Computed values

| Crystal | Case | Method | Remark | Result |
|---|---|---|---|---|
| amorphous Al2O3 with 7.2×10¹⁴ OH/cm² | Mo(C6H6)2 adsorbed on a full inhibitor layer of aniline (bound by aniline + OH* → C6H6N* + H2O; 4.5 per nm²), less one molecule per cell,, 1.11 nm² periodic slab, gas held at 10 Pa | transition-state theory on HSE06-D3(BJ)//r2SCAN+rVV10 | not checked against measurements; a structure isn't fully relaxed; one patch of a glass that a learned potential made; the slab has a lower form; with estimated vibrations | log10 θeq of the intact molecule at 250 °C, neglecting reactions -6.1 |
| methylated amorphous SiO2 as a model for SiOCH, with 2.8 Si–CH3 nm⁻² and 1.4 OH nm⁻² | tricarbonyl(trimethylenemethane)ruthenium adsorbed on a full inhibitor layer of butanoic acid (bound by nPrCOOH + OH* → C4H7O2* + H2O; 0.7 per nm²), 1.45 nm² periodic slab, gas held at 10 Pa | transition-state theory on HSE06-D3(BJ)//r2SCAN+rVV10 | not checked against measurements; one patch of a glass that a learned potential made; the slab may have a lower form; with estimated vibrations | log10 θeq of the intact molecule at 250 °C, neglecting reactions -8.4 |
| clean Ru(0001) surface | tricarbonyl(trimethylenemethane)ruthenium adsorbed on a full inhibitor layer of acetic acid (bound by AcOH → C2H3O2* + ½ H2; 7.6 per nm²), less one molecule per cell,, 1.57 nm² periodic slab, gas held at 10 Pa | transition-state theory on r2SCAN+rVV10 | not checked against measurements; the inhibitors move aside, over an unknown barrier; with estimated vibrations | log10 θeq of the intact molecule at 250 °C, neglecting reactions -10.0 |
| clean W(110) surface | MoCl5 adsorbed on a full inhibitor layer of benzotriazole (bound by benzotriazole → C6H5N3*; 2.0 per nm²), less one molecule per cell,, 1.48 nm² periodic slab, gas held at 10 Pa | transition-state theory on rev-vdW-DF2//r2SCAN+rVV10 | not checked against measurements; with estimated vibrations | log10 θeq of the intact molecule at 400 °C, neglecting reactions 0.0 |
| bare Mo(110) | tetrakis(dimethylamido)hafnium adsorbed on a full inhibitor layer of acetic acid (bound by AcOH → C2H3O* + O* + ½ H2; 3.9 per nm²), 1.54 nm² cell, gas at 10 Pa | transition-state theory on rev-vdW-DF2//r2SCAN+rVV10 | not checked against measurements; with estimated vibrations | log10 θeq of the intact molecule at 250 °C, neglecting reactions -8.8 |
| amorphous Si3N4 with 4.3 NH2 and 4.3 NH per nm² | hexafluoroacetylacetone (enol) adsorbed, 1.16 nm² cell, gas at 10 Pa | transition-state theory on optB88-vdW//r2SCAN+rVV10 | not checked against measurements; one patch of a glass that a learned potential made; the slab has a lower form | log10 θeq of the intact molecule at 250 °C, neglecting reactions -5.6 |
| amorphous HfO2 with 6.7×10¹⁴ OH/cm² | HfI4 adsorbed on a full inhibitor layer of aniline (bound by aniline + OH* → C6H6N* + H2O; 4.2 per nm²), less one molecule per cell,, 1.19 nm² periodic slab, gas held at 10 Pa | transition-state theory on rev-vdW-DF2//r2SCAN+rVV10 | not checked against measurements; one patch of a glass that a learned potential made; with estimated vibrations | log10 θeq of the intact molecule at 250 °C, neglecting reactions -9.7 |
| bare Cu(111) | H2O adsorbed on a full inhibitor layer of hexafluoroacetylacetone (enol) (bound by Hhfac → C5HO2F6* + ½ H2; 2.7 per nm²), 1.48 nm² cell, gas at 10 Pa | transition-state theory on r2SCAN+rVV10 | this method missed its lab check on layers' densities and losses; includes a rearrangement of the surface | log10 θeq of the intact molecule at 250 °C, neglecting reactions -7.5 |
| TiN(100) (clean surface) | tetrakis(dimethylamido)molybdenum adsorbed, 1.16 nm² periodic slab, gas held at 10 Pa | transition-state theory on optB88-vdW//r2SCAN+rVV10 | not checked against measurements; crowded by its periodic images | log10 θeq of the intact molecule at 250 °C, neglecting reactions 0.0 |